Computed values

Crystal; Symmetry; Case; Method; Remark; Result; lab value
2H-MoS2; P63/mmc; F on S's site next to Se on S's site; HSE06 hybrid DFT; "F_S–Se_S(0) has its parts in two layers; F_S–Se_S(-1) has its parts in two layers"; "transition level above valence band (0/-1) 1.34 eV; transition level below conduction band (0/-1) 0.10 eV"; -
CaSc₂TiO₆; R3, no. 146; Nb atom occupying a Ti lattice site (NbTi); r2SCAN with HSE06 band edges; -; "unpaired electrons (charge +1) 0.00; unpaired electrons (charge 0) 1"; -
C₁₈H₁₄CuN₈; P-1, no. 2; (010)-oriented surface, outermost layer N, subsurface C (out of CH), N, H, H, C, C, H (out of CH), C, C, CNH, H, C and C; r2SCAN+rVV10; -; moment within spheres of topmost atoms (Cu) 0.69 μB; -
Sc₀.₇₅Ta₀.₂₅CoGe; Pnma, no. 62; random solid solution; r2SCAN meta-GGA; -; volume 15.0 Å³ per atom; -
NaCdAs; Pnma, no. 62; Mg atom occupying a Na lattice site (MgNa); HSE06 hybrid DFT; -; "transition level above valence band (+1/0) 0.23 eV; transition level below conduction band (+1/0) 0.00 eV"; -
hexagonal La2O3; P-3m1; (01-11) surface, ending in O over La, from the bulk band edges; r2SCAN meta-GGA; -; electron affinity 1.03 eV; La2O3 (P-3m1): electron affinity = 1.9 eV
La6MoO12; R-3; Ce on La's site; r2SCAN with HSE06 band edges; further charges may be stable; "unpaired electrons (charge +1) 0.00; unpaired electrons (charge 0) 1"; -
h-BTO; -; Ba self-interstitial (Baᵢ); r2SCAN with HSE06 band edges; The perfect crystal gains by a distortion that a defect or a carrier set off in another calculation, so it is probably unstable at 0 K, and these numbers are for the undistorted form; emission width at 300 K (hole capture at charge +1) 0.63 eV; -
Ca2SeCl2; R-3m; -; r2SCAN+rVV10; -; formation energy -2.60 eV per atom; -
Y2MoO6; C2/c; (100) surface, ending in O over O and Y; r2SCAN meta-GGA; -; tensile surface stress averaged over directions -0.7 N/m; -
Heusler Co₂ZrSn; Fm-3m, no. 225; Sn_Zr + Zr_Sn antisite pair, charge: 0; r2SCAN meta-GGA; -; energy to exchange two nearby atoms 2.88 eV; -
monoclinic sodium antimony disulfide; -; S-on-Sb antisite defect (SSb), optimal growth conditions for forming the defect; r2SCAN with HSE06 band edges; further charges may be stable; formation energy with Fermi level in mid gap 0.08 eV; -
Zn(Al₀.₇₅Ga₀.₂₅)₂O₄; Fd-3m, no. 227; random solid solution; r2SCAN meta-GGA; -; volume 9.6 Å³ per atom; -
Ba₄HfRu₃O₁₂; R-3m, no. 166; (10-11)-oriented surface, outermost layer Ba, subsurface O and, on the other side, outermost layer Hf, subsurface Ba; r2SCAN meta-GGA; -; "mean surface energy 1.34 J/m²; mean tensile surface stress averaged over directions 0.4 N/m"; -
hafnon (hafnium silicate); -; missing O atom complexed with a F atom occupying an O lattice site (VO–FO); HSE06 hybrid DFT; the host may rearrange around F_O(-1); "binding energy (positive if they attract) (F_O(-1) + v_O(0) → F_O–v_O(-1)) 0.19 eV; binding energy (positive if they attract) (F_O(-1) + v_O(-1) → F_O–v_O(-2)) 0.37 eV; binding energy (positive if they attract) (F_O(-1) + v_O(-2) → F_O–v_O(-3)) -0.07 eV"; -
Fe2CoGe; F-43m; (111) surface, ending in Fe over Co; r2SCAN meta-GGA; -; work function 4.09 eV; -